Computed values

| formula | system | method | remark | result |
|---|---|---|---|---|
| As-doped 2H-MoS₂ (P63/mmc) with 2.08% of S sites substituted (7.7×10²⁰ cm⁻³) | layered bulk crystal, periodic neutral dopants, pristine r2SCAN+rVV10 cell, no SOC | LAK on r2SCAN+rVV10 geometries | the same calculation in HSE06 missed its lab check | optical effective mass along c (undoped host with as many holes in rigid bands) 1.05 m_e; optical effective mass perpendicular to c (undoped host with as many holes in rigid bands) 0.781 m_e |
| aqueous-phase hydrolysis by H2O of the Si–O bond of the SiO_xN_y model cluster Si(NHSiH₃)₂(OH)-OSiH₃ | neat H₂O, associative path, 3 added explicit H₂O | ωB97M-V/SMD//B3LYP-D4 | this method missed its lab check; in ωB97M-V/SMD it lies below a neighboring minimum, so is no barrier from that side | Gibbs energy of the first transition state relative to the separated reactants (Si-O forms and 2 H transfers, 25 °C) 84.3 kJ/mol; Gibbs energy of the second transition state relative to the separated reactants (Si-O breaks and H transfer, 25 °C) 83.7 kJ/mol |